| crystal | system | method | remark | Bader charge of the Ti atom [e] | total Bader charge of the ligands [e] | outward displacement of the Ti atom [Å] | length of the Ti atom's shortest bond to the surface [Å] | number of the Ti atom's remaining bonds to the surface |
|---|---|---|---|---|---|---|---|---|
| adsorbate-free rutile-type TiO₂(110) | top Ti atom (originally bonded to 5 O) carrying 3 hfac (the surface has 3 H on its O atoms), 1.15 nm² surface cell | r2SCAN+rVV10 | a state may be metastable; crowded by its periodic images; sensitive to the slab's thickness | 2.37 | -2.08 | 1.86 | 1.89 | 3 |